compound & case & method & remark & preferred charge state in the p-type limit (Fermi level at the InP VBM) [e] & lowest-energy charge state with the Fermi level at the InP CBM [e] \\
\hline
V_O+H near the interface of Al2O3 and In-terminated InP(001) & 0.1 Å into the amorphous Al2O3 from interface 1, the upper cation-terminated (001) face of InP against Al2O3 & HSE & one site in one model; shallow levels aren't counted; the passivant doesn't stay bonded at the defect; a nearby site is lower; a lower state of another sort isn't counted; includes a wider rearrangement of the stack & 3 & 1 \\